rev-vdW-DF2 predicts that c-[CH(SiCl3)CHCHCHCH] adsorbed on Mo5Si3(110) with Si termination has a shortest adsorbate-to-substrate C–Si bond distance of 1.92 Å, a shortest adsorbate-to-substrate C–Mo bond distance of 2.52 Å, a longest Cl–Si bond in the adsorbed species of 2.06 Å, a r(Si–C) within the adsorbate of 1.88 Å and a longest carbon-carbon bond length in the adsorbate of 1.55 Å.
rev-vdW-DF2 predicts that Ru(acac)2(CO)2 adsorbed on Ru(0001) precovered with 12.6 Si per nm² (1.59 nm² cell, acac: acetylacetonate) (remark: the surface itself rearranges; an adsorbed state may be short-lived; the layer has a lower arrangement that the search missed; the search may have missed a lower arrangement of the layer) has a shortest adsorbate-to-substrate C–Si bond distance of 1.95 Å and a shortest adsorbate-to-substrate O–Si bond distance of 1.71 Å.
rev-vdW-DF2 gives CH3C(CH2)NC(CH2)NCH(CH2)CH2/NiSi(010) (Ni/Si-terminated, axis convention b < a < c) a shortest adsorbate-to-substrate C–Si bond distance of 1.92 Å, a shortest adsorbate-to-substrate N–Si bond distance of 1.81 Å, a shortest adsorbate-to-substrate C–Ni bond distance of 2.02 Å, a longest carbon-carbon bond length in the adsorbate of 1.54 Å and a longest C–N bond in the adsorbed species of 1.49 Å.